DFT results

With PBEsol, we obtain for Al5 N2 P2 Sb1 in R3m, no. 160 a formation energy per atom of -0.43 eV/atom.

With rev-vdW-DF2, we obtain for Mo1 S3 Se1 W1 in R3m, no. 160 a formation energy per atom of -0.91 eV/atom.

Calculations on F6 Pd1 Ta1 in Fm-3m, no. 225 with optB88-vdW (remark: doubtful: it includes the strain energy of another functional's geometry) yield a formation energy per atom of -2.58 eV/atom.

Calculations on Cu1 Ir3 Si4 Ti2 in P-4m2, no. 115 with r2SCAN yield a formation energy per atom of -0.67 eV/atom.